La3YRh8 [R3m] | r²SCAN | cell volume per atom: 18.4 Å^3/atom
CsIn4Cl5 [C2/m] | r²SCAN+rVV10 | cell volume per atom: 33.3 Å^3/atom
Pd3Ag2Ga8 [P2/m] | r²SCAN | cell volume per atom: 17.2 Å^3/atom
MnCoCuZn [F-43m] | r²SCAN | cell volume per atom: 12.3 Å^3/atom